Within PBE-D3(BJ), SiO₂ in the laumontite (LAU) framework at 3 bar and 245 K is found to have an energy relative to quartz of 11.5 kJ/mol per T.
Within PBE-D3(BJ), ATS-structured AlPO₄ at a temperature of 290 K and a pressure of 8 bar is found to have an energy relative to quartz of 10.2 kJ/mol per T.